Computed values

According to HSE06, the silicon–vacancy complex (Si_Al–V_Al) in AlN (charge 0, spin 1, about C1 symmetry, nucleus: Al with 4 N at 1.87 to 1.89 Å, 3.79 Å from the atom with the most spin, mean of 2 alike) has an aluminum-27 nuclear quadrupole coupling eQV_zz/h of 3.11 MHz, a nuclear quadrupole coupling asymmetry η of 0.66, a spin density integrated over the atom's Voronoi cell of 0.000 electrons, a s-orbital spin population in the atom's PAW sphere of -0.003 electrons, an atomic p spin population ρ_p (PAW sphere) of -0.005 electrons and a d-projected spin magnetization within the atom's PAW sphere of 0.004 electrons. At the r2SCAN on HSE06 geometries level, Hf on Al's site next to interstitial O in α-Al2O3 [R-3c] (charge 0, spin 1/2, about C1 symmetry, nucleus: Al with 7 O at 1.88 to 2.12 Å, 1.98 Å from the atom with the most spin) (remark: this charge is never the stable one; the sign means little, as η is near 1) shows an aluminum-27 nuclear quadrupole coupling eQV_zz/h of -2.18 MHz.